Calculated properties

Task: estimate the PET-OMat-S (machine-learned potential) result for Mn₆Se₄TeS in Cm, no. 8 (remark: without LO-TO splitting).
Answer: maximum zone-center phonon frequency (no LO-TO splitting) 268 cm⁻¹

Q: What does PET-OMAD-S (machine-learned potential) give for LaIr₂SiAs in I4mm, no. 107?
A: The B0 is 149 GPa.